Crystal  System  Method  Remark  Result
gaseous SiMe3(NEt2)  name: (diethylamino)trimethylsilane  G0W0@ωB97X-D3(BJ)//ωB97X-D3(BJ)  not checked against measurements  binding energy of occupied level 15 (counted from the highest, with levels of like energy grouped) 20.7 eV; binding energy of occupied level 16 (counted from the highest, with levels of like energy grouped) 21.9 eV; binding energy of occupied level 17 (counted from the highest, with levels of like energy grouped) 22.6 eV; binding energy of occupied level 18 (counted from the highest, with levels of like energy grouped) 23.0 eV; binding energy of occupied level 19 (counted from the highest, with levels of like energy grouped) 24.2 eV; binding energy of occupied level 20 (counted from the highest, with levels of like energy grouped) 27.5 eV
gaseous Ge(allyl)2  name: bis(allyl)germanium  G0W0@ωB97X-D3(BJ)//ωB97X-D3(BJ)  not checked against measurements  binding energy of occupied level 15 (counted from the highest, with levels of like energy grouped) 21.8 eV; binding energy of occupied level 16 (counted from the highest, with levels of like energy grouped) 24.6 eV; binding energy of occupied level 17 (counted from the highest, with levels of like energy grouped) 25.8 eV